DFT results

When gaseous BH3(SMe2)⁺ (doublet, cation of: (dimethyl sulfide)trihydridoboron) is calculated with ωB97X-D3(BJ), the widest H–B–S angle is 119 °.